First-principles data

According to PET-OMat-S (machine-learned potential), RuCoPtPd [Pmmm] (remark: without LO-TO splitting) has a highest Γ-point phonon frequency of 217 cm⁻¹.
According to r²SCAN, LaNiNb2O7I [P4/mmm, tetragonal] has a formation energy from the elements of -2.7 eV/atom.
At the GGA-PBEsol level, TiNb2Ru4Al [R3m, rhombohedral] (R3m chemical order, 25% hetero-pairs) shows a formation energy from the elements of -0.5 eV/atom.
According to HSE06, Mg3CdZn2Te6 [Cm] has a calculated band gap of 2.4 eV.
At the HSE06 level, AgZn5 [I4/mcm, tetragonal] shows a mean atomic volume of 17 Å3/atom.
At the GGA-PBEsol level, MgAg2SnS4 [I-42m, tetragonal] shows a formation energy from the elements of -0.5 eV/atom.
According to rev-vdW-DF2, Ag4SF2 [I4/mmm] has a mean atomic volume of 19 Å3/atom.
At the PET-OMAD-S (machine-learned potential) level, Ge2SnSSe2 [C2] shows a mean atomic volume of 23 Å3/atom.
At the AM05 level, Ba2PtNiO6 [Fm-3m, cubic] shows a magnetic moment of 0.4 μB per atom.
According to GGA-PBEsol, cubic titanium trialuminide has a mean atomic volume of 15 Å3/atom.
At the r²SCAN level, VPt3 [I4/mmm, tetragonal] (at the lattice parameters of VRu3) shows a mean NN distance of 2.660 Å and an average distance from the Pt site to its 12 nearest neighbors of 2.674 Å.
At the r²SCAN+D3(BJ) level, HfS2 [P63/mmc] shows a mean atomic volume of 22 Å3/atom.
At the PBEsol+DMFT level, ZrMnIr [Imma, orthorhombic] ((001) biaxial strain, ε = +1.5%) shows a highest long-lived on-site d-electron moment in the paramagnetic (PM) phase of 2.043 μ_B and a largest unscreened (instantaneous) d-shell local moment of 2.736 μ_B.
According to r²SCAN, MgCdTe2 [R3m, rhombohedral] has a m_h* (harmonic average over directions) of 0.320 m₀.
At the r²SCAN level, Ge3Si6C [R3m, rhombohedral] ((0001) biaxial strain, ε = -1%) shows a calculated band gap of 0.0 eV.
According to r²SCAN+rVV10, C18H4I4N4S4 [P-1, triclinic] (at a pressure of 2 GPa) has a longest N bond length in the first coordination shell of 1.364 Å and a change in cell volume of -10.44 %.
According to GGA-PBEsol, platinum(II) sulfide (PtS) [P42/mmc, tetragonal] ((001) in-plane biaxial strain of +1.5%, no out-of-plane cell relaxation) (remark: without LO-TO splitting) has a highest Γ-point phonon frequency of 460 cm⁻¹.
At the r²SCAN level, MgCdZn2O4 [P3m1, trigonal] shows a calculated minimum vertical band gap of 0.996 eV.
According to mBEEF, carbon disulfide (CS2) [P42/mnm, tetragonal] has a calculated minimum vertical band gap of 3.512 eV.
According to r²SCAN, W2CrMn3 [R-3m] (remark: doubtful) has a polycrystalline shear wave velocity of 3.305 km/s and a Debye temperature from elastic wave velocities of 462.1 K.
According to GGA-PBEsol, Zr5Ir4Co [P4/mmm] has a magnetic moment of 0.0 μB per atom.
At the r²SCAN level, LaPS [Pnma] (-1.5% uniaxial strain along [100]) shows a mean atomic volume of 23 Å3/atom.
According to HSE06, B20 chromium monogermanide [P213, cubic] (uniaxial strain ε = -0.75% along [111]) (remark: doubtful: the cell isn't fully relaxed) has a mean atomic volume of 14 Å3/atom.
At the GGA-PBEsol level, BeHgZn3Se5 [C222] (C2 order with 40% unlike pairs) shows a m_e* of 0.09 m₀.